NdMo₆Te₈ (space group R3̄), compare: mixture by DFT-LDA (remark: 4f levels left out) => computed band gap in LDA 0.00 eV